crystal, space group, case, method, remark, result
YAuAg, I4mm, -, DFT (PBEsol), -, density of states within about 0.2 eV of the Fermi energy 0.372 states/eV per atom; mean Fermi velocity ⟨v_F⟩ 6.187 10⁵ m/s
Y4Pt4Ga, C2/m, -, DFT-LDA, -, density of states within about 0.2 eV of the Fermi energy 0.639 states/eV per atom
Mn3Co, P63/mmc, at 2 GPa, DFT-LDA, -, density of states within about 0.2 eV of the Fermi energy 1.124 states/eV per atom
Cu2AuIn, P4/mmm, -, HSE06 hybrid DFT, -, density of states within about 0.2 eV of the Fermi energy 0.214 states/eV per atom; mean Fermi velocity ⟨v_F⟩ 14.86 10⁵ m/s
Ta2MoPt, P4/mmm, -, rVV10, -, density of states within about 0.2 eV of the Fermi energy 0.840 states/eV per atom; mean Fermi velocity ⟨v_F⟩ 4.094 10⁵ m/s
La2Ni2Au, Cmmm, -2.4% biaxial strain in the (001) plane, LAK, -, density of states within about 0.2 eV of the Fermi energy 0.775 states/eV per atom
TiCo, Pm-3m, -1.2% uniaxial strain along [111], LDA (VWN), -, density of states within about 0.2 eV of the Fermi energy 1.343 states/eV per atom; mean Fermi velocity ⟨v_F⟩ 3.297 10⁵ m/s; highest spin moment of any atom 0.000 Bohr magnetons
NiBiNO, P4/nmm, at 6 GPa, r²SCAN+rVV10, -, density of states within about 0.2 eV of the Fermi energy 0.211 states/eV per atom
La6CoSn2, P-62m, "+1.5% biaxial strain in the (0001) plane, other dimensions held", DFT (PBEsol), -, density of states within about 0.2 eV of the Fermi energy 1.329 states/eV per atom; strain energy E_s 4.638 meV atom⁻¹; ⟨σ_∥⟩ (tension positive) 1.566 GPa
TaCo2Al5, I4/mmm, -, DFT (PBEsol), -, density of states within about 0.2 eV of the Fermi energy 0.210 states/eV per atom; G_H 109.2 GPa; VRH-averaged elastic modulus E 265.9 GPa; second-order elastic constant C11 296.6 GPa; second-order elastic constant C12 85.07 GPa; second-order elastic constant C13 98.29 GPa
ordered HfGa0.5Al1.5, R-3m, -, AM05, doubtful, density of states within about 0.2 eV of the Fermi energy 0.321 states/eV per atom
Mn2Rh3P, P-3m1, -, vdW-DF-C09, -, density of states within about 0.2 eV of the Fermi energy 0.748 states/eV per atom; spin polarization ratio near the Fermi energy -17.92 %; highest spin moment of any atom 3.612 Bohr magnetons
Y2PdAg, Fm-3m, -, r²SCAN-L, -, density of states within about 0.2 eV of the Fermi energy 0.722 states/eV per atom; mean Fermi velocity ⟨v_F⟩ 5.280 10⁵ m/s
LaSm3N4, Pm-3m, -1.2% uniaxial strain along [110], DFT (PBEsol), "doubtful: the average over energy may be far from the value at the Fermi level itself, and can even change the other way", density of states within about 0.2 eV of the Fermi energy 2.475 states/eV per atom
Cr2B3, Cmcm, -, OFR2, -, density of states within about 0.2 eV of the Fermi energy 0.625 states/eV per atom
delta-TaN, Fm-3m, at 5 GPa, DFT (PBEsol), -, density of states within about 0.2 eV of the Fermi energy 0.401 states/eV per atom; mean Fermi velocity ⟨v_F⟩ 10.09 10⁵ m/s
Y3GeN, Pm-3m, on the lattice of La3GeN, DFT (PBEsol), -, density of states within about 0.2 eV of the Fermi energy 0.713 states/eV per atom
WAl2, P6422, at 2 GPa, HSE06 hybrid DFT, -, density of states within about 0.2 eV of the Fermi energy 0.539 states/eV per atom
CoNi4Al5, P3m1, at 2 GPa, r²SCAN+rVV10, -, density of states within about 0.2 eV of the Fermi energy 0.568 states/eV per atom; spin polarization ratio near the Fermi energy -26.38 %; highest spin moment of any atom 1.542 Bohr magnetons
YHf4Fe5, P4/mmm, -, MVS, -, density of states within about 0.2 eV of the Fermi energy 0.562 states/eV per atom
Fe7Ni2, P-31m, -, r²SCAN+rVV10, -, density of states within about 0.2 eV of the Fermi energy 0.602 states/eV per atom; spin polarization ratio near the Fermi energy -56.86 %; highest spin moment of any atom 2.944 Bohr magnetons
PbNbO3, Pm-3m, -, DFT (PBEsol), -, density of states within about 0.2 eV of the Fermi energy 0.396 states/eV per atom; G_H 34.16 GPa; VRH-averaged elastic modulus E 96.84 GPa; second-order elastic constant C11 348.1 GPa; second-order elastic constant C12 119.8 GPa; second-order elastic constant C44 10.43 GPa
NiGa2, P4/mmm, -, optB88-vdW, -, density of states within about 0.2 eV of the Fermi energy 0.517 states/eV per atom; mean Fermi velocity ⟨v_F⟩ 6.408 10⁵ m/s
La2Fe2CoPtB4, C222, +0.75% uniaxial strain along [001], DFT (PBEsol), -, density of states within about 0.2 eV of the Fermi energy 0.495 states/eV per atom; strain energy E_s 0.694 meV atom⁻¹; axial stress under uniaxial loading (tensile positive) 2.211 GPa